Simulation summary

According to r2SCAN+rVV10, a shorted capacitor of wurtzite Ga0.67Sc0.33N (0001) between Mo(110) electrodes (8 cation planes thick, ordered alloy with zigzag chains of the rarer cation, bcc Mo strained to fit the film, single domain, at the interface that the polarization points away from) (remark: not checked against measurements; the electrode is strained by up to 5.2%; an interface reacted) has an areal number density of film Sc to electrode Mo contacts of 15.3 per nm², a shortest distance from a film scandium atom to an electrode molybdenum atom of 2.76 Å and an average Sc–Mo contact length (Sc in the film, Mo in the electrode) of 3.33 Å.